Relaxed structures from a DFT study of these cases:
- a Si vacancy with 2 N in place of 2 C beside it near the interface of SiO2 on the polar faces of 4H-SiC
- a Si vacancy near the interface of SiO2 on the polar faces of 4H-SiC

They can include metastable forms and reference structures, such as a clean host or a free molecule. Learned potentials proposed many of the starting structures, and made any amorphous part.

A periodic cell (C89H8N2O63Si119, charge +1, net moment 1 μB), relaxed in r2SCAN:
281
Lattice="11.0972 0 0 -0.4268 11.089 0 -0.8096 0.6209 25.9901" pbc="T T T"
C 4.075 4.634 0.506
C 4.944 1.636 0.648
C 3.182 7.624 0.615
C 7.977 1.04 0.733
C 0.986 5.301 0.722
C 6.171 6.863 0.693
C 8.29 9.027 0.695
C 10.866 0.111 0.758
C 1.901 2.382 0.758
C 10.029 3.05 0.782
C 7.049 3.889 0.771
C 9.199 6.066 0.809
C 0.198 8.289 0.799
C 5.318 9.818 0.78
C 2.332 10.561 0.755
Si 3.64 2.899 1.23
Si 2.769 5.853 1.159
Si 6.611 2.175 1.338
Si 5.753 5.13 1.283
Si 7.868 7.321 1.34
Si 4.891 8.085 1.317
Si 1.911 8.819 1.331
Si 7.05 10.321 1.261
Si 1.473 0.661 1.372
Si 0.62 3.579 1.376
Si 8.755 4.316 1.381
Si -0.21 6.585 1.426
Si 9.998 9.5 1.367
Si 4.047 11.044 1.355
Si 9.65 1.364 1.489
C 2.771 5.845 3.125
C 6.613 2.152 3.23
C 3.637 2.899 3.163
C 5.747 5.112 3.191
C 7.895 7.319 3.23
C 4.898 8.073 3.211
C 1.926 8.806 3.23
C 7.054 10.312 3.189
C 4.052 11.037 3.24
C 1.487 0.67 3.26
C 9.623 1.388 3.329
C 0.638 3.611 3.261
C 8.756 4.356 3.258
C -0.202 6.572 3.285
C 10.02 9.521 3.256
Si 5.329 3.387 3.834
Si 2.36 4.127 3.812
Si 7.458 5.593 3.845
Si 4.471 6.343 3.81
Si 1.515 7.073 3.836
Si 6.613 8.572 3.822
Si 6.19 0.431 3.852
Si 3.203 1.181 3.852
Si 0.23 1.898 3.918
Si 8.318 2.632 3.882
Si 10.465 4.844 3.886
Si 9.602 7.804 3.88
Si 3.63 9.309 3.853
Si 0.638 10.028 3.87
Si 8.747 10.752 3.893
C 6.19 0.418 5.749
C 5.332 3.382 5.739
C 2.365 4.128 5.739
C 7.463 5.593 5.741
C 4.481 6.35 5.731
C 1.516 7.077 5.744
C 6.622 8.568 5.735
C 3.204 1.177 5.762
C 0.226 1.903 5.799
C 8.319 2.631 5.766
C 10.466 4.852 5.771
C 9.61 7.807 5.769
C 3.637 9.305 5.765
C 0.645 10.034 5.779
C 8.751 10.756 5.78
Si 2.787 5.846 6.347
Si 1.505 0.676 6.41
Si 9.603 1.4 6.385
Si 6.607 2.139 6.371
Si 3.637 2.896 6.39
Si 0.66 3.635 6.389
Si 8.749 4.359 6.368
Si 5.755 5.105 6.356
Si -0.195 6.578 6.372
Si 7.892 7.32 6.356
Si 4.928 8.075 6.35
Si 1.93 8.804 6.355
Si 10.033 9.529 6.401
Si 7.039 10.287 6.39
Si 4.059 11.036 6.389
C 8.755 4.357 8.246
C 5.744 5.108 8.239
C 7.89 7.327 8.229
C 1.502 0.672 8.306
C 9.606 1.399 8.258
C 6.599 2.128 8.254
C 3.63 2.899 8.295
C 0.675 3.645 8.275
C 2.79 5.852 8.3
C -0.177 6.587 8.254
C 4.953 8.08 8.331
C 1.936 8.805 8.299
C 10.044 9.53 8.29
C 7.038 10.287 8.281
C 4.049 11.03 8.289
Si 3.241 7.583 8.655
Si 7.017 3.852 8.839
Si 9.196 6.107 8.825
Si 7.901 0.932 8.912
Si 4.902 1.666 8.949
Si 1.929 2.408 8.943
Si 10.066 3.114 8.861
Si 4.065 4.611 8.938
Si 1.077 5.362 8.945
Si 6.224 6.789 8.91
Si 0.223 8.294 8.931
Si 8.315 9.044 8.883
Si 2.358 10.539 8.938
Si -0.646 11.268 8.916
Si 5.339 9.843 8.953
N 6.354 6.635 10.647
C 10.085 3.109 10.723
C 7.002 3.83 10.686
C 9.212 6.113 10.669
N 5.365 10.042 10.697
C 7.906 0.938 10.813
C 4.066 4.641 10.841
C 0.276 8.293 10.826
C 8.262 9.022 10.763
C 2.366 10.519 10.824
C -0.661 11.265 10.805
C 4.881 1.674 10.877
C 1.919 2.413 10.851
C 1.134 5.396 10.859
Si 8.748 4.351 11.107
Si 7.863 7.252 11.31
Si 1.473 0.671 11.434
Si 5.81 5.103 11.361
Si -0.231 6.565 11.425
Si 10.008 9.534 11.404
Si 6.98 10.301 11.362
Si 9.597 1.432 11.464
Si 6.614 2.163 11.455
Si 3.606 2.912 11.527
Si 0.631 3.64 11.49
Si 4.066 11.002 11.455
Si 2.853 5.855 11.62
Si 1.971 8.845 11.585
C 3.541 7.678 11.752
C 8.695 4.322 12.829
C 5.76 5.083 13.239
C 7.785 7.241 13.173
C 4.536 7.952 13.166
C 6.9 10.257 13.22
C 1.416 0.661 13.286
C -0.363 6.529 13.318
C 9.92 9.547 13.267
C 9.524 1.426 13.445
C 6.577 2.164 13.388
C 0.506 3.608 13.436
C 1.734 8.817 13.427
C 3.975 10.949 13.377
C 3.539 2.899 13.49
C 2.677 5.779 13.496
Si 6.466 8.483 13.719
Si 7.571 5.424 13.779
Si 9.468 7.798 13.809
Si 8.303 2.868 13.894
Si 10.133 4.784 13.873
Si 4.449 6.251 13.932
Si 8.606 10.742 13.895
Si 6.104 0.41 13.954
Si 3.116 1.116 13.963
Si 0.164 1.859 14.014
Si 5.308 3.407 13.965
Si 1.315 7.054 13.986
Si 0.487 10.057 13.953
Si 2.168 4.129 14.132
Si 3.434 9.209 14.063
C 8.651 4.413 15.154
H 1.111 7.119 15.428
O 9.291 7.884 15.426
O 6.718 8.509 15.383
O 4.799 6.202 15.541
O 8.504 10.45 15.511
O 6.021 0.395 15.569
O 2.919 0.961 15.591
O 5.489 3.661 15.586
O 0.525 10.24 15.593
O 0.405 1.691 15.672
O 1.907 4.399 15.746
O 3.331 8.936 15.685
Si 8.194 8.931 16.033
H 8.617 4.462 16.239
Si 1.48 0.556 16.253
Si 5.17 4.95 16.524
Si 6.176 0.688 17.142
H 10.378 1.791 17.123
Si 2.359 5.12 17.14
O 2.389 6.739 17.083
Si 3.044 8.228 17.14
O 7.404 1.722 17.314
O 3.861 4.593 17.4
O 8.468 8.869 17.597
O 4.838 1.402 17.733
O 6.254 5.312 17.658
O 1.64 0.445 17.846
O 4.49 8.113 17.833
O 6.006 10.335 17.855
O 9.972 1.505 17.952
O 2.065 9.12 18.072
Si 8.556 2.124 18.38
O 1.493 4.597 18.396
O 8.673 3.748 18.491
O 8.889 6.456 18.681
Si 5.512 9.02 18.683
Si 8.289 7.948 18.91
Si 1.456 10.343 18.95
Si 4.543 2.188 19.126
O 6.688 8.011 19.146
O 2.989 2.597 19.276
O 5.497 3.448 19.345
Si 5.863 5.016 19.251
Si 8.671 5.047 19.469
O 0.031 10.036 19.623
Si 1.882 3.684 19.694
H 4.795 5.876 19.748
O 8.118 1.434 19.777
O 4.781 9.54 20.007
O 7.205 5.192 20.142
O 0.529 2.967 20.223
O 9.02 8.61 20.173
O 2.464 10.688 20.191
O 4.958 1.153 20.288
O 9.791 4.842 20.609
Si 4.019 10.772 20.692
Si 10.054 9.687 20.775
O 2.442 4.613 20.927
Si 8.643 1.156 21.274
Si -0.534 3.588 21.294
O 9.219 10.969 21.302
O 9.499 2.464 21.724
O 1.059 6.689 21.75
O -0.267 9.002 22.024
O 7.332 0.926 22.216
Si 1.637 5.236 22.195
O 4.488 10.682 22.241
O 0.377 4.224 22.502
Si 0.192 7.64 22.733
Si 5.611 11.518 23.074
O 9.972 6.794 23.196
O 2.508 5.509 23.537
O 5.231 1.569 23.856
O 1.141 7.948 24.021
O 8.84 4.464 24.104
O 4.114 3.704 24.223
O 9.79 2.038 24.315
O 5.082 5.989 24.308
O 3.946 8.182 24.261
O 6.693 8.239 24.276
O 2.412 10.127 24.337
O 8.714 10.382 24.328
O 6.157 10.639 24.306
O 0.011 11.226 24.331
O 2.622 1.594 24.37
Si 9.605 5.879 24.466
Si 3.681 5.178 24.606
Si 2.448 8.565 24.747
Si 4.078 2.21 24.752
Si 5.331 7.513 24.809
Si 7.325 9.669 24.827
Si 1.51 11.322 24.899
Si 9.645 11.627 24.878
Si 8.816 3.122 25.041
O 7.469 2.134 25.326
O -0.077 5.666 25.283
O 8.571 6.772 25.354
H 1.011 3.014 25.652
H 6.27 4.499 25.666
H -0.628 8.863 25.693
H 4.476 10.452 25.677

A periodic cell (C89H8N2O63Si119, charge +1, net moment 1 μB), relaxed in r2SCAN:
281
Lattice="11.0972 0 0 -0.4268 11.089 0 -0.8096 0.6209 25.9901" pbc="T T T"
C 4.059 4.633 0.505
C 4.93 1.631 0.646
C 3.171 7.625 0.625
C 7.96 1.04 0.73
C 0.968 5.297 0.719
C 6.158 6.861 0.699
C 8.276 9.026 0.699
C 10.85 0.109 0.759
C 1.885 2.381 0.755
C 10.011 3.047 0.78
C 7.029 3.887 0.776
C 9.185 6.062 0.805
C 0.185 8.288 0.8
C 5.303 9.814 0.781
C 2.317 10.559 0.755
Si 3.624 2.897 1.231
Si 2.755 5.856 1.168
Si 6.59 2.173 1.345
Si 5.734 5.13 1.293
Si 4.876 8.085 1.331
Si 1.898 8.82 1.341
Si 7.03 10.32 1.267
Si 1.458 0.66 1.374
Si 0.6 3.575 1.379
Si 8.734 4.313 1.386
Si -0.226 6.59 1.434
Si 7.85 7.325 1.351
Si 9.981 9.5 1.373
Si 4.031 11.041 1.36
Si 9.632 1.362 1.491
C 2.752 5.841 3.126
C 6.595 2.147 3.233
C 3.621 2.894 3.161
C 5.728 5.109 3.196
C 7.876 7.316 3.235
C 4.879 8.069 3.217
C 1.908 8.804 3.233
C 7.034 10.308 3.192
C 4.035 11.031 3.242
C 1.469 0.667 3.256
C 9.602 1.385 3.328
C 0.618 3.606 3.257
C 8.735 4.354 3.259
C -0.222 6.569 3.284
C 10 9.518 3.256
Si 5.308 3.385 3.842
Si 2.34 4.122 3.817
Si 4.45 6.343 3.829
Si 1.498 7.072 3.849
Si 6.588 8.57 3.842
Si 6.169 0.427 3.862
Si 3.185 1.175 3.857
Si 0.21 1.893 3.918
Si 8.297 2.63 3.888
Si 10.444 4.842 3.889
Si 7.437 5.592 3.856
Si 9.58 7.804 3.89
Si 3.61 9.303 3.872
Si 0.618 10.027 3.877
Si 8.724 10.749 3.899
C 5.315 3.379 5.745
C 2.345 4.12 5.727
C 7.444 5.593 5.747
C 4.458 6.346 5.74
C 1.494 7.071 5.743
C 6.59 8.562 5.747
C 6.171 0.414 5.756
C 3.187 1.167 5.762
C 0.202 1.894 5.792
C 8.298 2.629 5.769
C 10.445 4.847 5.768
C 9.585 7.804 5.772
C 3.615 9.297 5.773
C 0.62 10.029 5.77
C 8.722 10.752 5.781
Si 1.484 0.666 6.405
Si 9.581 1.393 6.389
Si 6.589 2.134 6.382
Si 3.615 2.888 6.388
Si 0.642 3.625 6.381
Si 8.731 4.358 6.376
Si 5.734 5.108 6.369
Si 2.764 5.836 6.377
Si -0.213 6.575 6.374
Si 7.866 7.321 6.372
Si 4.894 8.065 6.409
Si 1.907 8.797 6.386
Si 10.011 9.529 6.402
Si 7.014 10.276 6.406
Si 4.042 11.021 6.401
C -0.207 6.582 8.25
C 7.862 7.328 8.247
C 1.48 0.67 8.294
C 9.579 1.392 8.26
C 6.584 2.124 8.263
C 3.616 2.887 8.286
C 0.647 3.628 8.259
C 8.735 4.358 8.252
C 5.731 5.112 8.252
C 2.761 5.836 8.264
C 1.903 8.803 8.266
C 10.007 9.535 8.286
C 7.009 10.28 8.298
C 4.039 11.019 8.299
C 4.907 8.068 8.35
Si 7 3.851 8.848
Si 9.172 6.112 8.84
Si 7.88 0.918 8.929
Si 1.914 2.401 8.93
Si 10.045 3.106 8.859
Si 4.036 4.611 8.916
Si 1.06 5.344 8.916
Si 6.188 6.806 8.94
Si 3.176 7.56 8.911
Si 0.201 8.302 8.908
Si 8.289 9.043 8.905
Si 2.335 10.519 8.917
Si -0.662 11.265 8.913
Si 4.886 1.655 8.951
Si 5.316 9.809 8.984
C 10.058 3.093 10.719
C 6.994 3.833 10.696
C 9.176 6.122 10.687
N 6.334 6.657 10.699
C 2.964 7.509 10.744
N 5.354 10.013 10.75
C 7.893 0.92 10.836
C 1.915 2.415 10.834
C 4.062 4.633 10.82
C 1.052 5.333 10.825
C 0.174 8.307 10.797
C 8.235 9.029 10.794
C 2.354 10.525 10.804
C -0.667 11.271 10.801
C 4.879 1.666 10.876
Si 8.736 4.357 11.116
Si 1.482 0.677 11.417
Si 5.798 5.111 11.377
Si -0.25 6.564 11.411
Si 7.848 7.275 11.383
Si 1.886 8.827 11.45
Si 9.979 9.545 11.403
Si 6.97 10.284 11.434
Si 9.59 1.429 11.468
Si 6.612 2.161 11.461
Si 3.611 2.917 11.509
Si 0.605 3.619 11.473
Si 2.772 5.835 11.48
Si 4.054 10.996 11.465
C 8.743 4.34 12.839
C 1.474 0.68 13.269
C 5.82 5.102 13.257
C -0.284 6.538 13.308
C 7.876 7.272 13.28
C 1.873 8.806 13.318
C 10.001 9.562 13.262
C 6.996 10.277 13.322
C 9.585 1.456 13.44
C 6.623 2.179 13.386
C 0.566 3.628 13.421
C 2.783 5.861 13.373
C 4.026 10.979 13.384
C 3.584 2.928 13.466
Si 7.635 5.442 13.816
Si 9.589 7.818 13.847
C 4.911 8.075 13.784
Si 8.355 2.883 13.899
Si 10.196 4.798 13.87
Si 1.42 7.077 13.917
Si 0.601 10.053 13.899
Si 8.718 10.783 13.93
Si 6.161 0.434 13.978
Si 3.164 1.149 13.956
Si 0.228 1.877 14.011
Si 5.352 3.417 13.96
Si 4.544 6.283 13.961
Si 6.676 8.541 14.029
Si 2.246 4.197 14.062
Si 3.523 9.255 14.104
C 8.716 4.413 15.165
H 1.265 7.138 15.365
O 9.566 7.958 15.477
O 0.636 10.225 15.542
O 6.048 0.442 15.592
O 2.967 1.006 15.586
O 5.529 3.596 15.591
O 4.763 6.09 15.585
O 7.049 8.58 15.647
O 8.75 10.54 15.562
O 0.45 1.674 15.667
O 1.991 4.479 15.675
O 3.225 9.017 15.721
Si 1.54 0.543 16.235
Si 8.544 9.032 16.159
H 8.691 4.455 16.251
Si 5.182 4.855 16.552
H 10.409 1.77 17.11
Si 2.403 5.115 17.122
O 2.459 6.731 17.115
Si 6.219 0.767 17.156
Si 3.051 8.248 17.158
O 7.453 1.797 17.313
O 3.871 4.508 17.43
O 6.274 5.237 17.671
O 8.825 8.982 17.722
O 4.888 1.488 17.753
O 4.537 8.198 17.778
O 1.251 11.489 17.831
O 6.075 10.426 17.874
O 10.017 1.531 17.96
O 2.051 9.062 18.136
O 1.497 4.566 18.345
Si 8.608 2.162 18.389
O 8.732 3.785 18.519
Si 5.583 9.075 18.63
O 8.963 6.494 18.701
Si 8.412 8.003 18.942
O 6.798 8.08 19.006
Si 1.47 10.324 18.97
Si 4.555 2.216 19.17
O 2.989 2.586 19.314
Si 5.887 5.034 19.276
O 5.479 3.486 19.468
Si 8.712 5.089 19.485
Si 1.879 3.692 19.674
H 4.841 5.948 19.726
O 0.046 10.06 19.673
O 8.155 1.461 19.778
O 4.86 9.539 19.987
O 7.239 5.242 20.142
O 0.522 2.99 20.218
O 2.507 10.662 20.189
O 4.982 1.144 20.293
O 9.041 8.6 20.293
O 9.81 4.882 20.645
Si 4.064 10.75 20.677
Si 10.078 9.713 20.835
O 2.428 4.652 20.891
Si 8.655 1.183 21.284
Si -0.523 3.611 21.303
O 9.235 11 21.337
O 9.504 2.494 21.739
O 1.053 6.712 21.759
O -0.234 9.043 22.087
O 7.338 0.947 22.218
Si 1.644 5.257 22.18
O 4.521 10.655 22.231
O 0.399 4.233 22.509
Si 0.192 7.651 22.756
Si 5.618 11.52 23.068
O 9.963 6.806 23.202
O 2.525 5.519 23.518
O 5.213 1.561 23.842
O 8.827 4.464 24.102
O 1.136 7.924 24.055
O 4.11 3.701 24.227
O 9.764 2.031 24.318
O 5.083 5.987 24.316
O 3.937 8.181 24.27
O 6.683 8.24 24.283
O 2.396 10.12 24.337
O 8.712 10.37 24.335
O 6.161 10.652 24.31
O 0 11.233 24.332
O 2.612 1.591 24.37
Si 9.589 5.88 24.461
Si 3.678 5.178 24.603
Si 4.069 2.204 24.748
Si 5.322 7.512 24.816
Si 2.442 8.563 24.761
Si 7.316 9.669 24.831
Si 1.499 11.32 24.898
Si 9.633 11.623 24.88
Si 8.795 3.121 25.039
O 7.442 2.139 25.326
O -0.097 5.675 25.287
O 8.555 6.769 25.358
H 0.995 3.014 25.649
H 6.249 4.495 25.671
H -0.641 8.862 25.695
H 4.462 10.445 25.678

A periodic cell (C89H8N2O63Si119, charge +2), relaxed in r2SCAN:
281
Lattice="11.0972 0 0 -0.4268 11.089 0 -0.8096 0.6209 25.9901" pbc="T T T"
C 4.059 4.632 0.503
C 4.931 1.631 0.644
C 3.173 7.625 0.621
C 7.963 1.04 0.723
C 0.966 5.293 0.709
C 6.162 6.86 0.697
C 8.279 9.026 0.697
C 10.852 0.109 0.755
C 1.886 2.382 0.752
C 10.011 3.045 0.776
C 7.029 3.885 0.773
C 9.189 6.058 0.796
C 0.189 8.288 0.797
C 5.304 9.814 0.778
C 2.319 10.56 0.751
Si 3.625 2.898 1.228
Si 2.758 5.859 1.165
Si 6.588 2.172 1.343
Si 5.734 5.13 1.29
Si 4.877 8.086 1.327
Si 1.902 8.823 1.338
Si 7.03 10.321 1.264
Si 1.459 0.66 1.371
Si 0.598 3.573 1.377
Si 8.733 4.31 1.383
Si -0.224 6.597 1.435
Si 7.848 7.33 1.351
Si 9.981 9.502 1.371
Si 4.031 11.042 1.357
Si 9.633 1.361 1.489
C 2.752 5.841 3.124
C 6.597 2.146 3.231
C 3.622 2.894 3.16
C 5.729 5.109 3.195
C 7.878 7.316 3.234
C 4.881 8.069 3.216
C 1.909 8.805 3.231
C 7.036 10.307 3.19
C 4.037 11.031 3.241
C 1.471 0.667 3.255
C 9.603 1.384 3.326
C 0.619 3.606 3.256
C 8.736 4.354 3.256
C -0.22 6.569 3.283
C 10.002 9.519 3.256
Si 5.309 3.385 3.841
Si 2.342 4.123 3.815
Si 4.451 6.343 3.827
Si 1.5 7.074 3.847
Si 6.587 8.571 3.841
Si 6.17 0.427 3.861
Si 3.186 1.176 3.855
Si 0.211 1.893 3.916
Si 8.298 2.63 3.887
Si 10.444 4.841 3.887
Si 7.437 5.591 3.854
Si 9.58 7.807 3.889
Si 3.611 9.305 3.87
Si 0.62 10.028 3.876
Si 8.725 10.75 3.898
C 5.316 3.379 5.744
C 2.346 4.121 5.727
C 7.445 5.593 5.746
C 4.459 6.347 5.74
C 1.495 7.072 5.742
C 6.59 8.562 5.75
C 6.172 0.415 5.755
C 3.188 1.168 5.761
C 0.204 1.895 5.792
C 8.3 2.63 5.768
C 10.446 4.847 5.766
C 9.585 7.805 5.772
C 3.616 9.298 5.773
C 0.622 10.03 5.772
C 8.724 10.753 5.781
Si 1.486 0.667 6.404
Si 9.583 1.395 6.388
Si 6.591 2.135 6.381
Si 3.617 2.888 6.386
Si 0.643 3.625 6.378
Si 8.732 4.357 6.374
Si 5.735 5.107 6.366
Si 2.765 5.837 6.372
Si -0.213 6.574 6.37
Si 7.866 7.32 6.37
Si 4.891 8.064 6.406
Si 1.909 8.797 6.381
Si 10.013 9.53 6.4
Si 7.016 10.277 6.405
Si 4.043 11.023 6.4
C -0.208 6.583 8.247
C 7.862 7.33 8.247
C 1.482 0.671 8.295
C 9.581 1.394 8.26
C 6.585 2.125 8.263
C 3.617 2.887 8.287
C 0.649 3.629 8.258
C 8.736 4.359 8.252
C 5.731 5.111 8.252
C 2.761 5.835 8.266
C 1.902 8.806 8.269
C 10.008 9.537 8.286
C 7.012 10.282 8.298
C 4.039 11.02 8.299
C 4.907 8.07 8.361
Si 7.002 3.851 8.846
Si 9.171 6.111 8.837
Si 7.883 0.921 8.928
Si 4.888 1.657 8.95
Si 1.915 2.403 8.929
Si 10.046 3.108 8.857
Si 4.038 4.608 8.915
Si 1.057 5.344 8.909
Si 6.191 6.801 8.939
Si 3.169 7.557 8.902
Si 0.199 8.301 8.9
Si 8.291 9.044 8.902
Si 2.337 10.524 8.916
Si -0.66 11.268 8.913
Si 5.318 9.818 8.984
C 10.062 3.101 10.719
C 6.995 3.836 10.695
C 9.177 6.124 10.685
N 6.336 6.655 10.698
N 5.359 10.024 10.745
C 7.896 0.926 10.836
C 1.918 2.417 10.835
C 4.062 4.635 10.822
C 1.051 5.343 10.819
C 2.928 7.499 10.759
C 0.185 8.3 10.792
C 8.243 9.031 10.792
C 2.358 10.529 10.805
C -0.664 11.275 10.802
C 4.88 1.672 10.877
Si 8.736 4.358 11.118
Si 1.482 0.682 11.422
Si 5.801 5.111 11.382
Si -0.252 6.565 11.418
Si 7.85 7.278 11.384
Si 9.982 9.557 11.408
Si 6.974 10.292 11.432
Si 9.591 1.433 11.473
Si 6.613 2.164 11.464
Si 3.611 2.915 11.515
Si 0.61 3.615 11.48
Si 2.779 5.819 11.507
Si 1.888 8.85 11.475
Si 4.061 11.003 11.466
C 8.739 4.342 12.841
C 1.471 0.681 13.272
C 5.817 5.104 13.256
C -0.291 6.54 13.31
C 7.869 7.272 13.274
C 1.86 8.809 13.328
C 9.997 9.565 13.265
C 6.99 10.277 13.318
C 9.582 1.458 13.443
C 6.621 2.181 13.387
C 0.561 3.63 13.423
C 2.773 5.858 13.385
C 4.024 10.98 13.383
C 3.581 2.929 13.471
Si 7.632 5.443 13.82
C 4.894 8.066 13.776
Si 8.351 2.885 13.905
Si 10.19 4.798 13.876
Si 1.411 7.078 13.928
Si 9.582 7.822 13.85
Si 0.592 10.059 13.91
Si 8.712 10.784 13.934
Si 6.16 0.435 13.984
Si 3.162 1.15 13.962
Si 0.225 1.877 14.017
Si 5.349 3.416 13.967
Si 4.537 6.275 13.968
Si 6.671 8.542 14.02
Si 2.238 4.191 14.076
Si 3.516 9.261 14.091
C 8.712 4.417 15.169
H 1.256 7.143 15.375
O 9.552 7.957 15.476
O 0.637 10.227 15.549
O 6.045 0.441 15.593
O 2.968 1.002 15.589
O 5.532 3.602 15.593
O 4.763 6.093 15.587
O 7.033 8.576 15.636
O 8.738 10.535 15.562
O 0.453 1.678 15.669
O 1.98 4.478 15.682
O 3.248 8.996 15.707
Si 1.539 0.548 16.245
Si 8.527 9.028 16.163
H 8.688 4.458 16.255
Si 5.184 4.857 16.561
H 10.42 1.794 17.132
Si 2.397 5.113 17.132
O 2.455 6.73 17.112
Si 6.221 0.762 17.162
Si 3.058 8.241 17.161
O 7.457 1.79 17.309
O 3.868 4.508 17.427
O 6.273 5.242 17.678
O 8.81 8.977 17.723
O 4.89 1.482 17.756
O 4.542 8.188 17.777
O 1.249 11.497 17.838
O 6.077 10.416 17.87
O 10.017 1.528 17.969
O 2.059 9.075 18.117
Si 8.606 2.16 18.391
O 1.494 4.564 18.353
O 8.729 3.783 18.514
Si 5.583 9.069 18.635
O 8.962 6.491 18.698
Si 8.408 7.997 18.948
O 6.794 8.072 19.015
Si 1.471 10.324 18.97
Si 4.557 2.213 19.174
O 2.991 2.584 19.311
Si 5.89 5.033 19.286
O 5.482 3.484 19.465
Si 8.714 5.085 19.484
Si 1.879 3.686 19.68
H 4.842 5.944 19.737
O 0.045 10.049 19.663
O 8.147 1.461 19.779
O 4.854 9.536 19.985
O 7.244 5.238 20.148
O 0.525 2.981 20.224
O 2.504 10.658 20.191
O 4.98 1.141 20.298
O 9.041 8.597 20.294
O 9.816 4.878 20.641
Si 4.061 10.747 20.678
Si 10.078 9.712 20.83
O 2.43 4.646 20.896
Si 8.655 1.181 21.282
Si -0.523 3.607 21.304
O 9.238 11.001 21.331
O 9.5 2.494 21.74
O 1.056 6.711 21.757
O -0.231 9.047 22.084
O 7.341 0.94 22.221
Si 1.642 5.254 22.18
O 4.519 10.649 22.233
O 0.395 4.234 22.513
Si 0.196 7.654 22.749
Si 5.618 11.514 23.064
O 9.964 6.81 23.197
O 2.521 5.517 23.521
O 5.216 1.554 23.845
O 8.825 4.466 24.102
O 1.137 7.927 24.052
O 4.117 3.701 24.227
O 9.763 2.029 24.316
O 5.086 5.986 24.315
O 3.942 8.182 24.268
O 6.692 8.233 24.285
O 2.402 10.122 24.336
O 8.715 10.366 24.334
O 6.16 10.645 24.31
O 0.002 11.231 24.329
O 2.611 1.595 24.369
Si 9.589 5.88 24.448
Si 3.68 5.177 24.596
Si 4.071 2.203 24.741
Si 5.325 7.511 24.81
Si 2.444 8.563 24.752
Si 7.319 9.667 24.825
Si 1.502 11.321 24.891
Si 9.635 11.62 24.873
Si 8.795 3.119 25.033
O 7.441 2.136 25.326
O -0.1 5.687 25.288
O 8.564 6.771 25.36
H 0.996 3.014 25.646
H 6.249 4.492 25.667
H -0.637 8.86 25.692
H 4.464 10.445 25.675
